First-principles data

Calculations on the reaction acac* + NH3* → Hacac* + NH2* on Rh(211) (Hacac: acetylacetone (enol), acac: acetylacetonate) with harmonic transition-state theory on optB88-vdW//rev-vdW-DF2 (remark: the same calculation in rev-vdW-DF2 missed its lab check on barriers; a lower minimum lies just before the saddle) yield a log10 of the forward rate coefficient in s⁻¹ per surface site at 200 °C, for unit coverages of the reactants of 2.1, a log10 of the forward rate coefficient in s⁻¹ per surface site at 300 °C, for unit coverages of the reactants of 3.7 and a log10 of the forward rate coefficient in s⁻¹ per surface site at 400 °C, for unit coverages of the reactants of 4.8.

Calculations on the step in which adsorbed CHCCHCHCCH and adsorbed O react to give adsorbed CHCCHCHCC and adsorbed OH on Mo(111) with harmonic transition-state theory on optB88-vdW//rev-vdW-DF2 (remark: the same calculation in rev-vdW-DF2 missed its lab check on barriers) yield a log10 of the forward rate coefficient in s⁻¹ per surface site at 200 °C, for unit coverages of the reactants of -0.1, a log10 of the forward rate coefficient in s⁻¹ per surface site at 300 °C, for unit coverages of the reactants of 2.2, a log10 of the forward rate coefficient in s⁻¹ per surface site at 400 °C, for unit coverages of the reactants of 3.9 and a log10 of the backward rate constant in site⁻¹ s⁻¹ at 300 °C and unit coverages of 4.8.

Calculations on the step in which adsorbed CH3C(CH2)CHC(CH3)CH2O and adsorbed O react to give adsorbed CH3C(CH)CHC(CH3)CH2O and adsorbed OH on Ru(0001) with harmonic transition-state theory on r2SCAN+rVV10//rev-vdW-DF2 (remark: the same calculation in rev-vdW-DF2 missed its lab check on barriers) yield a log10 of the forward rate coefficient in s⁻¹ per surface site at 200 °C, for unit coverages of the reactants of -1.6, a log10 of the forward rate coefficient in s⁻¹ per surface site at 300 °C, for unit coverages of the reactants of 1.1, a log10 of the forward rate coefficient in s⁻¹ per surface site at 400 °C, for unit coverages of the reactants of 3.0 and a log10 of the backward rate constant in site⁻¹ s⁻¹ at 300 °C and unit coverages of 2.5.

With harmonic transition-state theory on r2SCAN+rVV10//rev-vdW-DF2, we obtain for the reaction Ir(cod)(Cp)* → Ir(cyclo[CCH2CH2CHCHCH2CH2CH])(Cp)* + H* on Ir(111) (cod: 1,5-cyclooctadiene) (remark: the same calculation in rev-vdW-DF2 missed its lab check on barriers) a log10(k_f/s⁻¹) at 200 °C of 11.5, a log10(k_f/s⁻¹) at 300 °C of 11.6, a log10(k_f/s⁻¹) at 400 °C of 11.6, a log10 of the backward rate constant in site⁻¹ s⁻¹ at 300 °C and unit coverages of -14.0 and a log10 of the reaction probability per gas-surface collision at 300 °C of 0.0.

With harmonic transition-state theory on optB88-vdW//rev-vdW-DF2, we obtain for cleavage of hydrogen from surface-bound CH3CCH3, with CH3CCH2 and H both staying adsorbed, on Al3Ti(110) terminated by aluminum (remark: the same calculation in rev-vdW-DF2 missed its lab check on barriers) a log10(k_f/s⁻¹) at 200 °C of 0.7, a log10(k_f/s⁻¹) at 300 °C of 2.8, a log10(k_f/s⁻¹) at 400 °C of 4.4 and a log10 of the backward rate constant in site⁻¹ s⁻¹ at 300 °C and unit coverages of 4.9.